Simulation summary

crystal  space group  system  method  computed bandgap [eV]  experiment
LiHF2  R-3m  -  HSE  10.60  -
Tl2LaAcTe3Se  #12  +1% (001) biaxial strain, out-of-plane dimension fixed  HSE  1.91  -
La2Y4Li5Ag  I4/mmm  -  MVS  0.00  -
sinoite (Si2N2O)  -  +3.6% [100]/[010] shear strain  PBEsol+D3(BJ)  5.00  -
beta-WB  -  (001) plane strained biaxially by +2.4%  r²SCAN  0.00  unstrained WB (β, orthorhombic Bf CrB-type, Cmcm): band gap = 0 eV (metallic, no gap)
GaV3  #194  lattice fixed to that of V3Sn  HISS  0.00  unstrained GaV3 (β, Cr3Si type, Pm-3n): band gap = 0 eV (a metal, no gap)
Fe2CaB2  #139  -  SOGGA11  0.00  -
Ni3Fe8Mn  #47  -  HSE  0.00  -
pyrite-type PdSe2  -  under uniaxial strain of -1% in the [010] direction  GGA-PBEsol  0.00  unstrained PdSe2 (distorted pyrite-type orthorhombic, Pbca): band gap = 0.4 eV
Al4GaBP6  #156  lattice fixed to that of GaAl4BAs6  HSEsol  1.41  -
Fe4Ni2AlGa  P-4m2  -  PBEsol+DMFT  0.00  -
La3Rh4Ga4  Immm  -  GGA-PBEsol  0.00  -
CdCaOS  #186  under uniaxial strain of +0.5% in the [0001] direction  MN12-SX  2.68  -
RuP  #62  under 12 GPa  r²SCAN  0.00  -
Cu3AgGa2Al2Te8  C2  -  PBEsol0  1.63  -
ordered Zn0.4Cd0.2Hg0.4Se0.4Te0.6  #1  Cm configuration, 54% heteroatomic pairs  PBEsol+D3  0.22  -